When trigonal Ga4Al2P3As3 (space group P3m1, trigonal) (+0.5% uniaxial strain along [11-20]) is calculated with GFN1-xTB (tight binding), the volume is 23 Å³/atom.
When tetragonal barium bismuth tantalum oxide Ba2BiTaO6 (space group P4/mmm, tetragonal) (at 2.5 GPa) is calculated with DFT (PBEsol), the volume is 15 Å³/atom.